## InGa2Al3P5N [Cm]
PBEsol results
energy of mixing ΔE_mix (reference states: InGa2Al3P6 and InGa2Al3N6, both in space group P1): 95.55 meV/atom